Calculations on perovskite CaTiO3 with 3 Nd for Ca and 3 Al for Ti in 8 formula units (one quasi-random cell, stress-free, space group P1) with r2SCAN+rVV10 (remark: not checked against measurements) yield an avg. bond distance for Al of 1.908 Å, a minimum first-shell bond length R_min of Al of 1.882 Å, an effective co-ordination number of aluminum of 6, a maximum displacement d_max of Al from its ideal site of 0.04 Å and a maximum displacement d_max of O from its ideal site of 0.52 Å.